{"formula": "In4AsSb3", "sg": "R3m", "xc": "DFT (PBEsol)", "remark": "doubtful", "DOS near EF (about ±0.2 eV) [states/eV per atom]": 0.038}